DFT results

According to r2SCAN+rVV10 with HSE06 band edges, the Tl(10-10)/CdCl2(0001) contact, coincidence cell 2 (remark: this method failed a lab check: a barrier's change between two metals on one substrate) has an n-SBH of 0.0980 eV and a p-SBH of 4.76 eV.
At the r2SCAN+rVV10 with HSE06 band edges level, the Al3Sc(111)/rhombohedral trifluoride-type AlF3(11−20) interface shows an n-SBH of 1.83 eV.